Simulation summary

At the HSE06@PBE level, rhombohedral AlBiO3 (space group R3c) (-0.75% biaxial strain in the (0001) plane) shows a computed smallest direct gap of 4.065 eV.
According to PBE+U, FeCuNa2F6 (space group P21/c) has a volume of 12.6 Å³/atom.